Calculated properties

At the PBEsol level, rutile-structured TiO2 with W-for-Ti and N-for-O substitutions (1 and 2, respectively, per 16-f.u. supercell) (lowest-energy arrangement found, fully relaxed cell, space group Fmm2, axes of the ideal rutile cell with a ≤ b) (remark: the same calculation in r2SCAN+rVV10 missed its lab check; the cell is polar, so this may be a frozen ferroelectric's response; undoped rutile TiO2 comes out much too soft) shows a soft TO mode frequency for E ∥ a of 41 1/cm, a wavenumber of the soft transverse optical phonon polarised along b of 41 1/cm, a soft-mode wavenumber along c of 98 1/cm, a fraction of the a-axis ionic permittivity due to the soft mode of 0.55, a Δε_soft/ε_ion along b of 0.55 and a relative contribution of the soft mode to the lattice dielectric constant along c of 0.16.
At the r2SCAN+rVV10 level, the reaction Hf* + F* + HCl(g) → HfCl* + HF(g) at a top Hf atom (originally bonded to 6 F) on HfF4(-111) (1.78 nm² surface cell) (remark: not checked against measurements) shows a ΔE_rxn for the ligand-uptake step of 0.22 eV.